DFT (PBEsol) predicts that monoclinic Rb4ZnCdGeSn (Cm) (ordered, space group Cm, 50% unlike pairs) has an E_f of -0.1 eV atom⁻¹.

DFT (PBEsol) predicts that tetragonal NbCu2Al (P4/mmm) has a volume of 14 Å³/atom.

r2SCAN meta-GGA gives tetragonal Nb2Co5NiAl4 (I4/mmm) a density of states within about 0.4 eV of the Fermi energy of 0.511 states/eV per atom, a GH of 114.3 GPa, a VRH Young's modulus of 289.0 GPa, a C11 of 344.2 GPa, a C12 of 124.3 GPa and a C13 of 140.6 GPa.

r2SCAN+D3(BJ) predicts that monoclinic C8H4Cl2N2 (C2/c) (under 2 GPa) has a computed bandgap of 2.5 eV.

DFT-LDA gives CuHg2GaS4 (Ama2) (remark: doubtful: it includes the strain energy of another functional's geometry) an E − E(I-4 ordering) of 15.02 meV atom⁻¹.

WC predicts that hexagonal K6AsBi (P-6m2) (under biaxial strain of +1% in the (10-10) plane, other dimensions fixed) has an E(ε) − E(0) of 0.822 meV atom⁻¹ and an average of the two in-plane principal stresses (tension taken as positive) of 0.310 GPa.

rev-vdW-DF2 predicts that rhombohedral Ga2B2N3P (R3m) has an E_f of -0.4 eV atom⁻¹.

DFT (PBEsol) gives SrMnIn3 (Pm-3m) (+1% uniaxial strain along [001]) a highest spin moment of any atom of 2.357 Bohr magnetons, an E(ε) − E(0) of 1.031 meV atom⁻¹ and a σ (uniaxial, tension positive) of 1.394 GPa.

DFT-LDA gives trigonal MgAl2SnO6 (P-3m1) a computed minimum direct band gap of 0.194 eV.

MVS gives orthorhombic VOBr2 (Immm) (ferromagnetic) a density of states within about 0.4 eV of the Fermi energy of 0.306 states/eV per atom, an electron spin polarization in an energy window around EF of 99.62 % and a highest spin moment of any atom of 1.121 Bohr magnetons.

PET-OMat-S (machine-learned potential) gives orthorhombic NbAg2 (Immm) (in the NbPd2 lattice) a GH of 61.34 GPa, a VRH Young's modulus of 168.0 GPa, a ν_VRH of 0.370, a polycrystalline longitudinal sound velocity of 5.268 km/s, a shear sound speed (polycrystalline) of 2.396 km/s and a Debye temperature from elastic constants of 319.2 K.

HSE06 hybrid DFT gives CuIn3P2Te2 (P-4m2) a volume of 28 Å³/atom.

PBEsol+SOC predicts that Na6CdSn2 (C2/m) (at 6 GPa) has a density of states within about 0.2 eV of the Fermi energy of 0.178 states/eV per atom.

HSE06 hybrid DFT gives orthorhombic ordered Si0.5Ge0.375Sn0.125 (Amm2) (under 2 GPa) a computed minimum direct band gap of 0.727 eV.

DFT (PBEsol) predicts that rhombohedral KB2AsO6 (R-3) has a volume of 12 Å³/atom.

HSE06 hybrid DFT predicts that trigonal Nb4Mo3Ni2 (P-3m1) (-0.75% strain applied along the [1-100] axis) has a density of states within about 0.2 eV of the Fermi energy of 0.642 states/eV per atom, an E(ε) − E(0) of 0.499 meV atom⁻¹ and a σ (uniaxial, tension positive) of -1.460 GPa.

r2SCAN meta-GGA predicts that an atomically thin sheet of B2NSb (biaxial in-plane strain ε = +1.5%) (remark: without LO-TO splitting) has a highest Γ-point phonon frequency of 1100 cm^-1.

PET-MAD-S 1.6 (machine-learned potential) gives orthorhombic MgGa2SnN4 (Pmm2) (remark: without LO-TO splitting) a highest Γ-point phonon frequency of 763 cm^-1.

RPA@r2SCAN predicts that cubic CaTiIrAl (F-43m) has an E_f of -0.4 eV atom⁻¹.

HSE06 hybrid DFT gives CoAg3 (Pm-3m) a computed bandgap of 0.0 eV.

Experiment gives unstrained MnAl (τ, P4/mmm) an ordered moment of 1.94 μB (for Mn). PBEsol+SOC gives tetragonal MnAl (P4/mmm) (-1.5% strain applied along the [001] axis) a density of states within about 0.2 eV of the Fermi energy of 0.547 states/eV per atom, a highest spin moment of any atom of 2.249 Bohr magnetons and a largest single-atom μ_orb (magnitude) of 0.030 Bohr magnetons.

mTASK gives rhombohedral CdHg3Zn3Se7 (R3m) a strong-absorption onset (α = 10 μm⁻¹) of 2.576 eV, a spectral reflectance at 589 nm of 21.12 %, a real part of the complex refractive index at 589 nm of 2.654, a k (589 nm) of 0.329, a real part of the complex refractive index at 193 nm of 2.357 and a k (193 nm) of 0.835.

r2SCAN meta-GGA predicts that monoclinic PbSnZnSe3 (P2_1/m) has a hole effective mass (harmonic mean over directions) of 0.341 m_0.

r2SCAN meta-GGA gives CoRu2Cu (P4/mmm) a net magnetization of 0.7 μ_B/atom.